Calculated properties

When the gas-phase reaction SnMe3(OAc) → SnMe3 + OAc is calculated with a collision-limit estimate on CCSD(T)//PBE0-D3(BJ) (remark: not checked against measurements; the program warned about an electronic state), the upper limit of log10 k∞ (k∞ in s⁻¹) at 200 °C is -26.2, the upper limit of log10 k∞ (k∞ in s⁻¹) at 300 °C is -18.3 and the upper limit of log10 k∞ (k∞ in s⁻¹) at 400 °C is -12.7.

When the gas-phase reaction Mo(Me-amd)3 → Mo(Me-amd)2 + Me-amd (Me-amd: N,N'-dimethylacetamidinato) is calculated with a collision-limit estimate on ωB97M(2)//PBE0-D3(BJ) (remark: not checked against measurements), the upper limit of log10 k∞ (k∞ in s⁻¹) at 200 °C is -19.3, the upper limit of log10 k∞ (k∞ in s⁻¹) at 300 °C is -12.3 and the upper limit of log10 k∞ (k∞ in s⁻¹) at 400 °C is -7.5.

When the gas-phase reaction MoCl5(NCMe) → MoCl5 + MeCN (NCMe: acetonitrile) is calculated with a collision-limit estimate on ωB97M-V//PBE0-D3(BJ) (remark: not checked against measurements), the upper limit of log10 k∞ (k∞ in s⁻¹) at 200 °C is 10.9 and the upper limit of log10 k∞ (k∞ in s⁻¹) at 300 °C is 12.0.

When the gas-phase reaction Ag(hfac)(PH3) → Ag(hfac) + PH3 (hfac: hexafluoroacetylacetonato) is calculated with a collision-limit estimate on r2SCAN-D4//PBE0-D3(BJ) (remark: not checked against measurements), the upper limit of log10 k∞ (k∞ in s⁻¹) at 200 °C is 1.7, the upper limit of log10 k∞ (k∞ in s⁻¹) at 300 °C is 4.4 and the upper limit of log10 k∞ (k∞ in s⁻¹) at 400 °C is 6.3.

We ran a collision-limit estimate on r2SCAN-D4//PBE0-D3(BJ) on the gas-phase reaction YCl3(thf) → YCl3 + THF (thf: tetrahydrofuran) (remark: not checked against measurements) and found that its upper limit of log10 k∞ (k∞ in s⁻¹) at 200 °C is 1.5.

When the gas-phase reaction GaMe2(O2CH) → GaMe2 + O2CH is calculated with a collision-limit estimate on CCSD(T)//PBE0-D3(BJ) (remark: not checked against measurements; a large T1 diagnostic; the program warned about an electronic state), the upper limit of log10 k∞ (k∞ in s⁻¹) at 200 °C is -36.1, the upper limit of log10 k∞ (k∞ in s⁻¹) at 300 °C is -26.4 and the upper limit of log10 k∞ (k∞ in s⁻¹) at 400 °C is -19.6.

When the gas-phase reaction Hf(SiH3)(OMe)3 → Hf(OMe)3 + SiH3 is calculated with a collision-limit estimate on r2SCAN-D4//PBE0-D3(BJ) (remark: not checked against measurements), the upper limit of log10 k∞ (k∞ in s⁻¹) at 200 °C is -9.9, the upper limit of log10 k∞ (k∞ in s⁻¹) at 300 °C is -4.9 and the upper limit of log10 k∞ (k∞ in s⁻¹) at 400 °C is -1.4.

When the gas-phase reaction GaMe2(CF3) → GaMe2 + CF3 is calculated with a collision-limit estimate on ωB97M-V//PBE0-D3(BJ) (remark: not checked against measurements), the upper limit of log10 k∞ (k∞ in s⁻¹) at 200 °C is -17.4, the upper limit of log10 k∞ (k∞ in s⁻¹) at 300 °C is -11.1 and the upper limit of log10 k∞ (k∞ in s⁻¹) at 400 °C is -6.7.

We ran a collision-limit estimate on ωB97M-V//PBE0-D3(BJ) on the gas-phase reaction Ge(C5Me5)2 → Ge(C5Me5) + C5Me5 (remark: not checked against measurements) and found that its upper limit of log10 k∞ (k∞ in s⁻¹) at 200 °C is -7.1, its upper limit of log10 k∞ (k∞ in s⁻¹) at 300 °C is -2.4 and its upper limit of log10 k∞ (k∞ in s⁻¹) at 400 °C is 1.0.

We ran a collision-limit estimate on CCSD(T)//PBE0-D3(BJ) on the gas-phase reaction GeCl3(OAc) → GeCl3 + OAc (remark: not checked against measurements; the program warned about an electronic state) and found that its upper limit of log10 k∞ (k∞ in s⁻¹) at 200 °C is -22.4, its upper limit of log10 k∞ (k∞ in s⁻¹) at 300 °C is -15.1 and its upper limit of log10 k∞ (k∞ in s⁻¹) at 400 °C is -9.9.

We ran a collision-limit estimate on CCSD(T)//PBE0-D3(BJ) on the gas-phase reaction Si(NMe2)3(O2CH) → Si(NMe2)3 + O2CH (remark: not checked against measurements; a large T1 diagnostic; the program warned about an electronic state) and found that its upper limit of log10 k∞ (k∞ in s⁻¹) at 200 °C is -39.2, its upper limit of log10 k∞ (k∞ in s⁻¹) at 300 °C is -28.8 and its upper limit of log10 k∞ (k∞ in s⁻¹) at 400 °C is -21.6.